DFT results

When ScZr4N5 [I4/m] is calculated with r2SCAN meta-GGA, the r2SCAN resistivity of a square wire of width 8 nm at 300 K, including any spin-orbit correction is 19.4 μΩ-cm, the Drude momentum relaxation time of electrons at 300 K in r2SCAN, with any spin-orbit coupling correction included is 6.2 fs, the Ziman resistivity ρe-ph at T = 77 K (r²SCAN plus SOC correction, if any) is 1.17 μΩ-cm, the plasma frequency (r2SCAN, with any SOC correction) is 7.23 eV, the phonon-limited (1/ρ)(dρ/dT) at T = 300 K is 0.444 % per K and the r2SCAN electrical resistivity anisotropy ratio (max/min, including any SOC correction) is 1.27.